Simulation summary

adsorbed CH2CCCCH on Mo(110) by optB88-vdW//rev-vdW-DF2 (remark: the same calculation in rev-vdW-DF2 missed its lab check) -> formation energy referenced to gas-phase CH4 and H2 4.42 eV
CH3C(CH)NH2 adsorbed on Co(0001) by rev-vdW-DF2 (remark: this method missed its lab check) -> formation energy referenced to gas-phase CH4, NH3 and H2 2.08 eV
F interstitial in amorphous InGaZnO4, site where it relaxes to a fluoride ion in the -1 charge state, F coordinated to Zn (1.96 Å) and Ga (2.00 Å), Fermi level at the CBM, relative to ½F2 by HSE06 (relaxed in HSE06) (remark: a learned potential made the glass; not checked against measurements; one site in one model) -> defect formation energy E^f[X^q] for q = -1 -3.34 eV
O2 as a molecular interstitial in an amorphous oxide with cation composition In:Ga = 1:1, at a void-edge site hosting molecular O2 (S = 1) at q = 0, neither O coordinated to a metal, E_F = E_C, O2 gas reference by DFT (r2SCAN) (remark: a learned potential made the glass; not checked against measurements, and a related check on crystals missed; without dispersion; one site in one model) -> defect formation energy E^f[X^q] for q = 0 0.79 eV, defect formation energy E^f[X^q] for q = -1 0.48 eV, defect formation energy E^f[X^q] for q = -2 0.20 eV
substitutional nitrogen impurity (N_O) in an amorphous oxide of In and Ga in the atomic ratio 1:5, O site, d(O–Ga) = 1.87, 1.94 Å and d(O–In) = 2.16 Å in the pristine structure, E_F = E_CBM, chemical potentials from ½N2 and ½O2 by DFT (r2SCAN) (remark: a learned potential made the glass; not checked against measurements, and a related check on crystals missed; one site in one model; includes a lasting rearrangement of the glass) -> defect formation energy E^f[X^q] for q = +1 5.71 eV
NH on β-Mo2N(001) with both Mo and N atoms in the terminating layer by rev-vdW-DF2 (remark: this method missed its lab check) -> formation energy referenced to gas-phase NH3 and H2 -0.87 eV
CH3C(CH3)N_ad on N-term. ε-TaN(10-11) by RPBE//rev-vdW-DF2 (remark: the same calculation in rev-vdW-DF2 missed its lab check) -> formation energy referenced to gas-phase CH4, NH3 and H2 2.08 eV
CHCHCO adsorbed on Ru(0001) by optB88-vdW//rev-vdW-DF2 (remark: the same calculation in rev-vdW-DF2 missed its lab check) -> formation energy referenced to gas-phase CH4, H2O and H2 2.76 eV
missing O atom near the SiO2-on-Si3N4 interface, interface 1, depth 5.1 Å into a-SiO2, first shell of 2 Si, Fermi energy at the a-Si3N4 VBM, molecular O2 as reference by DFT (r2SCAN) (remark: one site in one model; not checked against measurements) -> E^f (q = 0) 5.63 eV
SiH3SiHSiH3 adsorbed on Si-terminated IrSi(011) (axes b < a < c) by optB88-vdW//rev-vdW-DF2 (remark: the same calculation in rev-vdW-DF2 missed its lab check; an adsorbate has partly split; some starts fell apart, so it may be short-lived) -> formation energy referenced to gas-phase SiH4 and H2 -1.96 eV
an interstitial O2 molecule in amorphous Ga-Zn oxide (Ga:Zn = 2:1), at a site beside a void where it rests at charge 0 as a triplet O2 molecule, with O bonded to Zn at 2.34 Å, and O bonded to no metal, Fermi level at the conduction band minimum, against O2 gas by hybrid DFT (HSE06) (remark: a learned potential made the glass; not checked against measurements, and a related check on crystals missed; without dispersion; one site in one model; includes a lasting rearrangement of the glass) -> defect formation energy E^f[X^q] for q = 0 1.19 eV
adsorbed CHCCHC on Ni(111) by RPBE//rev-vdW-DF2 (remark: the same calculation in rev-vdW-DF2 missed its lab check) -> formation energy referenced to gas-phase CH4 and H2 6.37 eV